{"compound": "B2NP (11-20) surface", "space_group": "P3m1", "system": "5.8 Å film", "method": "PBEsol", "electron affinity [eV]": 4.48}
{"compound": "In6AsSb5", "space_group": "Cm", "method": "r²SCAN", "density [g/cm³]": 5.572, "mean distance to the nearest neighbour [Å]": 2.775, "lattice constant a [Å]": 19.93, "lattice constant b [Å]": 4.591, "lattice constant c [Å]": 9.188, "β of the conventional cell [°]": 103.3}
{"compound": "hexagonal CdTe (10-10) surface", "system": "12.1 Å film", "method": "r2SCAN+rVV10", "electron affinity [eV]": 4.02, "experiment": "CdTe (cubic, F-43m): electron affinity 4.28 eV"}
{"compound": "BiInAsSb (11-20) surface", "space_group": "R3m", "system": "6.2 Å film", "method": "LDA", "remark": "doubtful: it includes the strain energy of another functional's geometry", "surface energy [J/m²]": 0.53}
{"compound": "GeSi9", "space_group": "I-4m2", "method": "PBEsol", "bulk modulus [GPa]": 91}
{"compound": "marcasite FeTe2", "space_group": "Pnnm", "system": "(001) surface, 7.7 Å film", "method": "PBE", "remark": "doubtful", "density of states within about 0.2 eV of the Fermi level [states/eV per atom]": 0.739}
{"compound": "Ga2SiTe", "space_group": "P3m1", "system": "(11-20) surface, 8.3 Å film", "method": "PBE", "surface energy [J/m²]": 0.43}
{"compound": "NbMoSe3Te", "space_group": "P3m1", "method": "rev-vdW-DF2", "density of states within about 0.4 eV of the Fermi level [states/eV per atom]": 0.491}
{"compound": "Sb2Se2Te", "space_group": "R3m", "system": "freestanding sheet, 3 layers", "method": "r2SCAN+D3(BJ)", "remark": "doubtful", "ionization potential [eV]": 5.48}
{"compound": "ScZrGa2Ge2 (010) surface", "space_group": "Amm2", "system": "3.9 Å film", "method": "r2SCAN+SOC", "calculated band gap [eV]": 0.00}
{"compound": "RuRh (11-20) surface", "space_group": "R-3m", "system": "4.0 Å film", "method": "PBE", "surface energy [J/m²]": 2.59}
{"compound": "CaF2-type AuIn2 (111) surface", "system": "11.6 Å film", "method": "LDA", "density of states within about 0.2 eV of the Fermi level [states/eV per atom]": 0.506}
{"compound": "Hf5Ga3", "space_group": "P63/mcm", "system": "neutral missing gallium atom, 32-atom cell", "method": "LAK", "density of states within about 0.4 eV of the Fermi level [states/eV per atom]": 0.712}
{"compound": "In2PAs", "space_group": "R3m", "method": "r²SCAN", "lattice constant a [Å]": 4.248, "lattice constant c [Å]": 41.63}
{"compound": "ZrTiSiGe", "space_group": "Pm", "method": "PW91", "remark": "doubtful: it includes the strain energy of another functional's geometry", "energy of formation [eV per atom]": -0.72}
{"compound": "Ga3AlIn2N6", "space_group": "P31m", "method": "PBEsol", "mean electron mass [electron masses]": 0.14}